First-principles data

* Si: silicon with 1 B, 1 N and 2 H added, and 1 Si removed, structure dc87a0: r²SCAN net change in energy since the start -3.44 eV